Calculated properties

The reaction Y-O-H* + ZnEt2 → Y-O-ZnEt* + C2H6 (next cycle's ligand exchange; following O-H* + YCp3 → O-Y(C5H5)2* + CpH and then O-Y(C5H5)2* + H2O → O-Y(C5H5)(OH)* + CpH and then O-Y(C5H5)(OH)* + H2O → O-Y(OH)2* + CpH; the grafted Y is bonded to three O and one OH of the surface) on OH-terminated α-cristobalite SiO$_2$(101) with 4.9 OH nm⁻² as single silanols (1.63 nm² cell) was studied in transition-state theory on r²SCAN+rVV10 (remark: this method missed its lab check on barriers; a surface group had already gained or lost an atom, unlike in the equation; the reference surface relaxed to a lower form; the starting fragment isn't quite the equation's), where its log10 of the rate of crossing the barrier in s⁻¹ (from the gas at 1 Torr, per free site, 200 °C) equals -2.0, its log10 of the rate of crossing the barrier in s⁻¹ (from the gas at 1 Torr, per free site, 300 °C) equals -1.5, its log10 of the rate of crossing the barrier in s⁻¹ (from the gas at 1 Torr, per free site, 400 °C) equals -1.2, its log10 of the rate constant of crossing the barrier in s⁻¹ (from the adsorbed state, 100 °C) equals -3.9, its log10 of the rate constant of crossing the barrier in s⁻¹ (from the adsorbed state, 200 °C) equals -0.2 and its log10 of the rate constant of crossing the barrier in s⁻¹ (from the adsorbed state, 300 °C) equals 2.1.